Computed values

## Pd₂PtBi intermetallic [#51]
DFT (r2SCAN) results
ε_2^inter(3 eV): 14
ε_2^inter(5 eV): 7.6

## Mn7SiO12 [I41/acd]
r2SCAN+U results
electron DOS effective mass: 2.8 m_0
N_C (300 K): 1.2e+20 cm^-3
splitting between the lowest CB and the next like-spin CB: 0.00 eV
absolute energy difference between the majority- and minority-spin conduction band edges: 1.83 eV
hole eff. mass: 36 m_0
hole DOS effective mass: 15 m_0

## CuO₃Se [#14]
r2SCAN+U results
Bader partial charge averaged over Cu sites: 1.30 e
Bader partial charge averaged over Se sites: 2.07 e
Bader partial charge averaged over O sites: -1.12 e

## CsAg₂CeCl₆ (cesium silver cerium chloride) [#148]
r2SCAN+U results
site-resolved magnetic moment (Ce): 0.99 μB

## Ba₂ZnNbO₆ (barium zinc niobium oxide) [#225]
DFT (r2SCAN) results
volume magnetization μ_0M: 0.086 T
spin polarization of the density of states at the Fermi level: -91 %

## Br₆Na₂RbSb [#146]
r2SCAN+rVV10 shifted to the HSE06 gap results
RI (long-wavelength limit): 1.94
electronic contribution to the dielectric constant: 3.78
n(589 nm): 2.04
birefringence Δn at long wavelengths: 0.005
birefringence at a wavelength of 589 nm: 0.010
Abbe number V_d: 13

## Ge(SO4)2 [R3]
DFT (r2SCAN) results
mean Bader atomic volume of germanium: 5.9 Å^3
mean Bader atomic volume of sulfur: 3.5 Å^3
mean Bader atomic volume of oxygen: 14.5 Å^3

## MnCoRhSb (manganese cobalt rhodium antimonide) [#216]
DFT (r2SCAN) results
Bader partial charge averaged over Mn sites: 0.76 e
Bader partial charge averaged over Co sites: -0.03 e
Bader partial charge averaged over Rh sites: -0.88 e
Bader partial charge averaged over Sb sites: 0.15 e

## BaMnSnSe₄ (barium manganese tin selenide) [#43]
r2SCAN+rVV10 results
tin 5p occupation number per atom: 2.1
selenium 4p occupation number per atom: 4.9
selenium 4p band centre (filled states only, valence band top at zero): -1.98 eV

## Lu2Ir3Si5 [Ibam]
DFT (r2SCAN) results
remark: metallic, and in good metals electrons carry most of the heat
electronic contribution to the thermal conductivity at 300 K (Wiedemann–Franz law): 7.7 W/m·K
Pugh's ratio B/G: 2.80
longitudinal acoustic velocity: 4.94 km s⁻¹
v_t: 2.43 km s⁻¹
Debye sound velocity v_D: 2.73 km s⁻¹
Debye temperature θ_D: 321 K
κ_L,min: 0.85 W/m·K

## Y2MnZnC [P4/mmm]
DFT (r2SCAN) results
electric field gradient V_zz at Zn: -0.39 ×10²¹ V/m²
η of the EFG at Zn: 0.00
magnitude of e²qQ/h at the Zn site: 1.16 MHz
highest nuclear quadrupole resonance frequency of zinc: 0.347 MHz
electric field gradient V_zz at C: -1.08 ×10²¹ V/m²
η of the EFG at C: 0.00

## CaNiRhO4 [C2/c]
r2SCAN+U results
volume magnetization μ_0M: 0.14 T
spin polarization of the density of states at the Fermi level: 100 %

## Ba₂CrNbS₆ (barium chromium niobium sulfide) [#12]
DFT (r2SCAN) results
hole effective mass along b: 0.74 m_0
effective hole mass 5° away from the [101̄] direction: 1.5 m_0
effective hole mass 2° away from the [101] direction: 4.5 m_0

## La21Mn8Si7C12 [Fm-3m]
DFT (r2SCAN) results
mean Bader atomic volume of lanthanum: 24.1 Å^3
mean Bader atomic volume of manganese: 12.8 Å^3
mean Bader atomic volume of silicon: 38.7 Å^3
mean Bader atomic volume of carbon: 15.1 Å^3

## (NH4)4P2O7 [C2/c]
r2SCAN+rVV10 shifted to the HSE06 gap results
refractive index (589 nm, nearly ⊥ bc plane): 1.51
principal refractive index at 589 nm (axis inclined 5° to c): 1.52
refractive index n along [010] at λ = 589 nm: 1.52
measured: refractive index 1.52 (at 589 nm, middle principal value)

## BiCoRuO₆ (bismuth cobalt ruthenium oxide) [#149]
r2SCAN+U results
volume magnetization μ_0M: 0.23 T
spin polarization of the density of states at the Fermi level: 85 %

## MgZrCu₃ intermetallic [#63]
DFT (r2SCAN) results
unscreened intraband plasma energy: 4.33 eV
lowest bare plasma energy over all polarisations: 3.74 eV
lowest bulk plasmon energy: 13.37 eV
Q_LSP (−ε′/ε″) at 633 nm: 0.68
solar absorptance α_s (opaque): 31 %
visible light transmittance of a 10 nm film: 22 %

## PtAuZn4 [C2/m]
DFT (r2SCAN) results
platinum 5d occupation number per atom: 9.5
DOS-weighted average of E − E_F over occupied Pt 5d states: -3.35 eV
gold 5d occupation number per atom: 9.8
DOS-weighted average of E − E_F over occupied Au 5d states: -5.15 eV
zinc 3d occupation number per atom: 10
DOS-weighted average of E − E_F over occupied Zn 3d states: -7.36 eV

## Ta9Nb2 [C2/m]
DFT (r2SCAN) results
elastic stiffness C44: 63.1 GPa
elastic stiffness C55: 58.7 GPa
elastic stiffness C66: 56.8 GPa
elastic stiffness C15: -1.0 GPa
elastic stiffness C25: -3.5 GPa
elastic stiffness C35: 5.1 GPa

## MoCo₂Ir intermetallic [#63]
DFT (r2SCAN) results
density of states at the Fermi level: 0.50 per eV per atom

## Ti₅Cu intermetallic [#189]
DFT (r2SCAN) results
titanium 3d occupation number per atom: 3.0
DOS-weighted average of E − E_F over occupied Ti 3d states: -1.28 eV
copper 3d occupation number per atom: 9.6
DOS-weighted average of E − E_F over occupied Cu 3d states: -3.22 eV

## KO₈PSb₂ [#15]
DFT (r2SCAN) results
elastic stiffness C11: 116 GPa
elastic stiffness C12: 48.4 GPa
elastic stiffness C13: 42.8 GPa
elastic stiffness C22: 202 GPa
elastic stiffness C23: 62.1 GPa
elastic stiffness C33: 181 GPa

## Sc₂InAl₂ intermetallic [#127]
DFT (r2SCAN) results
Bader partial charge averaged over Sc sites: 1.32 e
Bader partial charge averaged over In sites: -0.63 e
Bader partial charge averaged over Al sites: -1.01 e

## O₁₂P₄RbSm [#15]
DFT (r2SCAN) results
remark: 4f levels left out
calculated dE_g^dir/d ln V: -4.65 eV
bulk modulus −V(∂P/∂V): 34.1 GPa

## Ce₈TaS₁₇ (cerium tantalum sulfide) [#12]
DFT (r2SCAN) results
mean Bader atomic volume of cerium: 18.6 Å^3
mean Bader atomic volume of tantalum: 11.7 Å^3
mean Bader atomic volume of sulfur: 26.2 Å^3

## FeCoAl2 [P4/mmm]
DFT (r2SCAN) results
formation enthalpy: -0.38 eV per atom

## FeGa₂SnO₆ (iron gallium tin oxide) [#1]
r2SCAN+U results
formation enthalpy: -1.92 eV per atom

## Ba₂SrPt₂ intermetallic [#127]
DFT (r2SCAN) results
Bader partial charge averaged over Ba sites: 1.14 e
Bader partial charge averaged over Sr sites: 0.90 e
Bader partial charge averaged over Pt sites: -1.59 e

## Y8BSe3S4 [R-3m]
DFT (r2SCAN) results
remark: metallic, and in good metals electrons carry most of the heat
Pugh's ratio B/G: 1.58
longitudinal acoustic velocity: 5.61 km s⁻¹
v_t: 3.29 km s⁻¹
Debye sound velocity v_D: 3.65 km s⁻¹
Debye temperature θ_D: 386 K
κ_L,min: 0.86 W/m·K

## C14H11CrNO2 [P-1]
r2SCAN+rVV10 shifted to the HSE06 gap results
RI (long-wavelength limit): 1.98
electronic contribution to the dielectric constant: 3.91
n(589 nm): 2.12
birefringence Δn at long wavelengths: 0.263
birefringence at a wavelength of 589 nm: 0.373
Abbe number V_d: 5.5

## Au₂Si (gold silicide) [#225]
hybrid DFT (HSE06) results
calculated band gap: 0.00 eV

## LaFeWO₆ (lanthanum iron tungsten oxide) [#7]
r2SCAN+U results
elastic stiffness C46: -0.1 GPa